First-principles data

Calculations on Zr4AsSe5 [C2/m] (under biaxial strain of -1.2% in the (001) plane) with MACE-MPA-0 (machine-learned potential) yield an energy relative to the unstrained structure of 2.835 meV per atom and an avg. in-plane stress (+ = tension) of -1.603 GPa. With DFT (r2SCAN), we obtain for Ta2Sr2O7 [Cmc21] (uniaxial [010] strain of +1.5%) an energy relative to the unstrained structure of 1.359 meV per atom and a uniaxial stress (+ tensile, − compressive) of 2.388 GPa.